According to HSE06, Y on Zr's site next to Y on Zr's site in monoclinic ZrO2 (P21/c) (charge -1, spin 1/2, about C1 symmetry, nucleus: O with 3 Zr at 2.06 to 2.17 Å, 2.69 Å from the atom with the most spin) (remark: this charge is never the stable one) has a ¹⁷O Fermi contact term of -13.8 MHz, an axial component of the ¹⁷O hyperfine tensor, (A∥ − A_iso)/2 of -12.6 MHz, a ¹⁷O quadrupole coupling constant of -1.52 MHz, an EFG asymmetry parameter η of 0.63, an atomic spin population (Voronoi partitioning) of 0.073 electrons and a s-projected spin magnetization within the atom's PAW sphere of 0.002 electrons.
According to r²SCAN on HSE06 geometries, the F–F complex (F_O–F_O) in theta-aluminium oxide (charge +1, spin 1/2, on the O site with 3 Al at a mean 1.83 Å and the O site with 3 Al at a mean 1.79 Å, about C1 symmetry, nucleus: O with 4 Al at 1.79 to 2.00 Å, 3.27 Å from the atom with the most spin) (remark: this charge is never the stable one; in a test radical the isotropic part was over 25% off the all-electron value) has a ¹⁷O Fermi contact term of -49.4 MHz and an axial component of the ¹⁷O hyperfine tensor, (A∥ − A_iso)/2 of -5.51 MHz.
At the HSE06 level, the N–Zr complex (N_i–Zr_Hf) in baddeleyite-type hafnium dioxide (charge +2, spin 1/2, about C1 symmetry, nucleus: O with 3 Hf at 2.08 to 2.26 Å and 1 Zr at 2.20 Å, 2.42 Å from the atom with the most spin) shows a ¹⁷O Fermi contact term of -12.7 MHz, an axial component of the ¹⁷O hyperfine tensor, (A∥ − A_iso)/2 of -3.54 MHz, a ¹⁷O quadrupole coupling constant of -1.15 MHz, an EFG asymmetry parameter η of 0.42, an atomic spin population (Voronoi partitioning) of 0.019 electrons and a s-projected spin magnetization within the atom's PAW sphere of 0.002 electrons.